Simulation summary

Calculations on Ba5 O14 Sr1 Ti4 (space group Amm2) with r2SCAN yield a Sr$_3$Ti$_2$O$_7$–Ba$_3$Ti$_2$O$_7$ mixing energy (I4/mmm endmembers as reference) of 5.874 meV/atom.